Computed values

A substitutional sulfur impurity at the nitrogen site in beta-silicon nitride in P6₃/m (N site surrounded by 3 Si atoms averaging 1.73 Å away, m_tot(q = +1) = 0 μB, m_tot(q = 0) = 1 μB) was studied in HSE06 hybrid DFT (remark: one charge is never the lowest (negative U); one vibration describes it poorly; such barriers missed their lab check, and real ones can be far lower), where its classical activation energy for hole capture at charge 0, from the CC diagram equals 0.63 eV. Within r2SCAN meta-GGA, an In atom (bonded to 6 O; 3.04 Å from the defect) at an O vacancy holding two H (charge +2; as one H on metal and a hydroxyl; the missing O was bonded to 1 In and 2 Ga; nearest metals Ga at 1.7 Å, Ga at 2.2 Å, In at 2.4 Å, In at 3.2 Å and Ga at 3.4 Å) in amorphous In-Ga oxide (In:Ga = 3:1) (remark: not checked against measurements; a learned potential made the glass; includes a lasting rearrangement of the glass; without the cell's charged background, about 0.2 eV higher per unit of positive charge; with the core hole its sign may differ) is found to have an initial-state In 1s core-level binding energy shift relative to the In average in the defect-free film of 0.31 eV and an initial-state contribution to the In 1s binding energy shift, referenced to the same atom with no defect present of 0.33 eV. Within PBEsol on rescaled r2SCAN geometries (VASP), As substituting for Si at an intrinsic stacking fault (ISF) on (111) in Si (silicon) in Fd3̄m (charge state +1, relative to its bulk site) (remark: not checked against measurements; may be wrong, to judge by measurements) is found to have an E_seg (hexagonal stacking, 0.4 Å from the fault midplane) of 0.002 eV and an E_seg (hexagonal stacking, 2.8 Å from the fault midplane) of -0.006 eV. Within ωB97M-V/C-PCM//B3LYP-D4, the aqueous cleavage of the B-N bond of B(NH2)(OH)-NHB(NH2)2 (a cluster model of boron nitride) by F⁻ (3 additional explicit H₂O, etchant at 1 mol L⁻¹, associative reaction path) (remark: this method missed its lab check) is found to have a ΔG‡ at 25 °C (maximum rise in G from the reactants or any prior minimum) of 91.4 kJ/mol and a lg(k/s⁻¹) per bond from Eyring theory at 25 °C and c(etchant) = 1 mol/L of -3.2. H2S adsorbed on Cu(100), with half a layer of Cl in fourfold hollows (c(2×2)) (molecular adsorption, coverage 0.99 nm⁻²) was studied in vdW-DF2 (remark: not checked against measurements), where its adsorption energy E_ads (negative = exothermic) equals -0.18 eV. Ir_Mo point defect in suspended monolayer 2H-MoSe₂ was studied in r2SCAN+rVV10 (remark: such values missed their lab check), where its trap level Et − Ev (0/-1) equals 1.45 eV, its trap depth Ec − Et (0/-1) equals 0.12 eV, its (0/-1) charge transition level relative to the vacuum level equals -4.13 eV, its trap level Et − Ev (-1/-2) equals 2.14 eV, its trap depth Ec − Et (-1/-2) equals -0.57 eV and its (-1/-2) charge transition level relative to the vacuum level equals -3.44 eV. Within RPBE//rev-vdW-DF2, CH₃CH₂CH₂CH₃* → CH₃CH₂CH₂CH₂* + H* on Al/Ir-terminated IrAl(110) (remark: not checked against measurements) is found to have an energy of reaction with all species adsorbed separately of 0.19 eV. Within PBEsol ΔSCF on r2SCAN geometries, B on Si's site next to a vacancy of N in Si2N2O in Cmc21 (charge 0, atom: O with 1 B at 1.38 Å and 1 Si at 1.65 Å, 1.4 Å from the defect) (remark: such values missed their lab check) is found to have an O 1s BE shift vs. pristine crystal of 0.26 eV. Sb-doped m-HfO₂ (P21/c), 18.8 cat% Sb, with 4.69% compensating O vacancies (cell and ions relaxed to zero stress, single Hf₂₆Sb₆O₆₁ SQS cell) was studied in HSE06 hybrid DFT (remark: not checked against measurements), where its shortest cell edge in the pseudocubic setting equals 5.149 Å, its intermediate edge length of the pseudocubic cell equals 5.214 Å and its largest of the three pseudocubic cell lengths equals 5.405 Å. Within a collision-limit estimate on ωB97M-V//PBE0-D3(BJ), the gas-phase reaction Mg(acac)2(NH3) → Mg(acac)2 + NH3 (acac: acetylacetonato) (remark: not checked against measurements) is found to have an upper-bound log10 k(p→∞) at 200 °C, with k in s⁻¹ of 10.3, an upper-bound log10 k(p→∞) at 300 °C, with k in s⁻¹ of 11.3 and an upper-bound log10 k(p→∞) at 400 °C, with k in s⁻¹ of 12.0. The reaction O-H* + MoO2Cl2 → O-MoO2Cl* + HCl at a full inhibitor layer of pivalic acid (bound by tBuCOOH + OH* → C5H9O2* + H2O; 2.8 per nm²) on amorphous SiO₂ surface with an OH density of 4.1 nm⁻² (in-plane cell area 1.45 nm², pressure of the gas 10 Pa) was studied in transition-state theory on r2SCAN+rVV10 (remark: not checked against measurements; one patch of a glass that a learned potential made; the slab has a lower form; with estimated vibrations), where its Arrhenius Ea of the reaction from the adsorbed state at 400 °C equals 0.69 eV, its log10 of the frequency factor for reaction of the adsorbed molecule in s⁻¹ at 400 °C equals 13.2, its decadic logarithm of the rate coefficient in s⁻¹ for reaction out of the adsorbed state at 400 °C equals 8.0, its log10 of the reverse rate constant in s⁻¹ at 400 °C equals 11.4 and its log10 of the reaction probability per surface collision at 400 °C equals -5.0. Within CCSD(T)//ωB97X-D3(BJ), the gas-phase dissociation InCl3(OH2) → InCl2(OH2) + Cl (remark: not checked against measurements) is found to have a bond cleavage energy at 0 K of 3.87 eV. Within HSE06 on r2SCAN geometries, Al_i in a-SiBCN:H (8% H) (ground-state site in each structural model, averaged over models) (remark: not checked against measurements; the glass is a bond-switching model; the guest binds to a flaw of the glass in some cells; a charge between them is left out, as it didn't stay on the guest) is found to have a trap level Et − Ev (+3/+1) of 0.48 eV. an anatase TiO₂ supercell of 8 formula units with 2 Sc and 1 W substituting for Ti (configuration: lowest energy found, stress: zero, space group: Cm, axes: ideal anatase with a ≤ b) was studied in PBEsol on r2SCAN+rVV10 geometries (remark: not checked against measurements), where its mean W Born charge Z* parallel to a equals 6.95 e, its average Born dynamical charge of W along b equals 7.25 e, its site-averaged BEC of W along c equals 7.51 e, its mean O Born charge Z* parallel to a equals -3.03 e, its average Born dynamical charge of O along b equals -2.97 e and its site-averaged BEC of O along c equals -2.64 e. the reaction Mo(CH3C(CH2)(CH3)N)((CH3)3CN)(N(CH3)2)2* → Mo((CH3)3CN)(N(CH3)2)2* + CH3C(CH2)(CH3)N* on Mo(111) was studied in optB88-vdW//rev-vdW-DF2 (remark: the same calculation in rev-vdW-DF2 missed its lab check; further bonds break past the saddle), where its transition-state energy relative to the adsorbed reactant equals 0.21 eV. Within r2SCAN+rVV10//rev-vdW-DF2, the surface reaction SiCl₂F* → SiClF* + Cl* on the Si-terminated IrSi(011) surface (axes b < a < c) (remark: the same calculation in rev-vdW-DF2 missed its lab check) is found to have a transition-state energy relative to the adsorbed reactant of 0.01 eV. An In atom (bonded to 6 O; 2.84 Å from the defect) at an O vacancy holding two H (charge +2; as one H on metal and a hydroxyl; the missing O was bonded to 3 In and 1 Zn; nearest metals In at 2.1 Å, In at 2.1 Å, In at 2.6 Å, Zn at 2.7 Å and In at 3.6 Å) in amorphous 5:1:3 indium-gallium-zinc oxide was studied in LAK on r2SCAN geometries (remark: such values missed their lab check, which had only other elements; a learned potential made the glass; includes a lasting rearrangement of the glass), where its nuclear quadrupole interaction constant C_Q(¹¹⁵In) equals -192 MHz. Within PBE0-D3(BJ)//ωB97X-D3(BJ), the gas-phase dissociative ionization e⁻ + TaCl(OEt) → TaCl⁺ + OEt + 2 e⁻ (remark: not checked against measurements; a ground state's spin is unsure; a structure keeps a stray imaginary mode) is found to have a thermochemical threshold at 0 K of 12.62 eV. Pb on Sn's site in free-standing monolayer 1T-SnS2 was studied in HSE06 hybrid DFT (remark: such sites, shapes and spins missed their lab check), where its spin magnetic moment per supercell, charge state 0 equals 0.0 Bohr magnetons, its nearest-neighbour Pb–S distance in charge state 0 equals 2.64 Å, its Bader net charge on lead in charge state 0 equals 1.38 e, its spin magnetic moment per supercell, charge state -1 equals 1 Bohr magnetons, its nearest-neighbour Pb–S distance in charge state -1 equals 2.75 Å and its Bader net charge on lead in charge state -1 equals 1.20 e. H_O in a-GaZnO (Ga:Zn = 1:2) (mean over 3 sites with 4 Zn around the site, Fermi level at the conduction band minimum, against ½O2 and ½H2) was studied in HSE06 hybrid DFT (remark: a learned potential made the glass; not checked against measurements; some of its traps are shallow in r2SCAN, and may ionise in a larger cell), where its charged-state formation energy (q = -1) equals 4.37 eV. Within r2SCAN+rVV10, the ligand transfer F* + AlCl(CH3)2 → Cl* + AlF(CH3)2, which hands Cl to a top Zr atom (originally bonded to 6 F) on β-ZrF₄ (100) surface (cell area 1.54 nm²) is found to have a zero-point correction to the activation barrier from the adsorbed state of -0.01 eV, a zero-point energy correction to the transition-state energy, relative to the separated reactants of 0.07 eV, a ΔZPE of adsorption before reaction of 0.07 eV and a ZPE correction to the reaction energy (separated reactants → separated products) of 0.00 eV. Within r2SCAN-D4/SMD//B3LYP-D4, the aqueous cleavage of the Si-O bond of SiF-O at a corner of the cage Si4O6, whose other corners bear H (a cluster model of SiO2) by HF2⁻ (3 additional explicit H₂O, etchant at 1 mol L⁻¹, associative reaction path) (remark: this method missed its lab check; in ωB97M-V/SMD it lies below a neighboring minimum, so is no barrier from that side) is found to have a relative Gibbs energy of TS3 (Si-O scission and H transfer, 25 °C, separated reactants = 0) of -52.3 kJ/mol. Within r2SCAN-D4/SMD//B3LYP-D4 with 12 explicit outer waters, the aqueous half-reaction [Ru(HO2)(H2O)5]³⁺ + e⁻ ⇌ [Ru(HO2)(H2O)5]²⁺ (ligand, in any protonation state: peroxide) (remark: the method's mean absolute error on like measurements is 0.30 V; a ligand is largely a radical, so the oxidation state is only formal) is found to have a standard electrode potential vs SHE of 0.94 V. Within transition-state theory on HSE06-D3(BJ)//r2SCAN+rVV10, the reaction GeH4(g) → GeH3* + H* (dissociative adsorption) at the two atoms of one dimer (bare Ge and bare Ge) on clean silicon(001)-2×1 with its top two layers of germanium (surface supercell of 2.36 nm²) (remark: r2SCAN+rVV10 missed its lab check on barriers) is found to have a log10 k (s⁻¹) for barrier crossing from the adsorbed state, 800 °C of 8.8 and a log10 k (s⁻¹) for barrier crossing from the adsorbed state, 1000 °C of 9.3.